- AuAgSc2 [Fm-3m]: optB88-vdW electronic density of states near the Fermi level (within about 0.2 eV) 0.805 states/eV per atom, mean Fermi speed 3.757 10⁵ m/s, polycrystalline shear modulus in the Voigt-Reuss-Hill approximation 34.56 GPa, E_Hill 92.87 GPa, elastic tensor component C11 128.5 GPa, elastic tensor component C12 84.02 GPa
- NiGe [P6/mmm]: AM05 electronic density of states near the Fermi level (within about 0.2 eV) 0.619 states/eV per atom
- ordered W0.5Mo0.5N [P-3m1], +0.5% uniaxial strain along [0001]: revPBE electronic density of states near the Fermi level (within about 0.2 eV) 0.455 states/eV per atom, mean Fermi speed 7.202 10⁵ m/s
- In2AlNSb2 [P3m1], at 2 GPa: PW91 electronic density of states near the Fermi level (within about 0.2 eV) 0.203 states/eV per atom
- V2CrFe [P4/mmm]: TPSS electronic density of states near the Fermi level (within about 0.2 eV) 0.531 states/eV per atom, mean Fermi speed 2.640 10⁵ m/s
- HfNbTi2Si4 [Pmmm]: LDA electronic density of states near the Fermi level (within about 0.2 eV) 0.573 states/eV per atom
- YF, 2D sheet: PBEsol electronic density of states near the Fermi level (within about 0.2 eV) 1.724 states/eV per atom
- CoNiGe2 [Pmn21], +2% biaxial strain in the (001) plane: r2SCAN electronic density of states near the Fermi level (within about 0.2 eV) 0.369 states/eV per atom